Q: What does r2SCAN+rVV10 give for a cubic Tb₄Bi₃(100) slab (space group I4̄3d) (terminated by a half layer of Bi over 2 Tb)?
A: The surface energy is 1.05 J/m2.

Task: estimate the DFT-r2SCAN result for the (110) surface of TiCoPtZn (space group F-43m) (ending in TiCoPtZn over TiCoPtZn).
Answer: surface energy 2.11 J/m2

Task: estimate the r2SCAN+rVV10 result for a trigonal Mg₂Ga₂SeS₄(0001) slab (space group P3̄m1) (terminated by S over Ga).
Answer: surface energy 0.13 J/m2

Q: What does DFT-r2SCAN give for the (010) surface of CaTaO2N (space group Pmc21) (ending in 2 O over O)?
A: The surface energy is 1.28 J/m2.